## Cu2HgTiS4 (I-42m)
PBEsol results
computed VBM–CBM gap: 0.32 eV

## Ba2CuAl (R3m)
r2SCAN+SOC results
atomic volume: 40.0 Å^3/atom

## Na2YSbO4 (P2/m)
vdW-DF2 results
computed VBM–CBM gap: 1.61 eV

## HfW2MoSi4 (Pm)
PBEsol+DMFT results
computed VBM–CBM gap: 0.00 eV

## InAl3P2Sb2 (Cmm2)
TASK results
computed VBM–CBM gap: 1.37 eV

## chalcopyrite zinc tin nitride (I-42d), -1% biaxial strain in the (001) plane
HSE06 results
computed min. direct gap: 1.226 eV
E_strained − E_unstrained: 1.516 meV per atom
average in-plane stress (tensile positive): -1.821 GPa

## Ti6O (P-31m)
CHGNet 0.3.0 (machine-learned potential) results
remark: without LO-TO splitting
highest phonon wavenumber at q = 0 (without LO–TO splitting): 179 cm⁻¹

## Ag2CdGeTe2Se2 (C2), -1.5% biaxial strain in the (100) plane
r2SCAN results
lattice constant a: 13.96 angstrom
length of lattice vector b: 6.042 angstrom
c lattice constant: 6.015 angstrom
mass per unit volume: 5.849 g/cm3
average nearest-neighbor distance: 2.543 angstrom
shortest Ag nearest-neighbour distance: 2.629 angstrom